Formula	System	Functional	Remark	Ground-state intrinsic atomic orbital (IAO) charge on the zinc atom [e]
a-HfO2 on a-In3GaZn2O8	Zn atom (bonded to 3 O at 1.85 to 1.94 Å; 2.1 Å from the defect's centre; 1.5 Å into the amorphous In3GaZn2O8 from the interface) at an O vacancy (charge +2; 0.5 Å into the amorphous In3GaZn2O8 from the interface) in a stack	hybrid DFT (HSE06)	one small model of the interface; includes a wider rearrangement of the stack	1.49